Computed values

Within Meep, on r2SCAN with the gap of HSE06, monoclinic ordered ZnSnSb$_{1.5}$As$_{0.5}$ in C2 (gap: HSE06, wavelength: 365, period: 100, width: 30, height: 250) (remark: a lower bound) is found to have a polarization extinction ratio (PER) of the wire grid at 365 nm of 66.5 dB.